Computed values

1. CsSc3Ir11Sb2 [P4/mmm]: DFT-r2SCAN V/N 18.8 Å^3/atom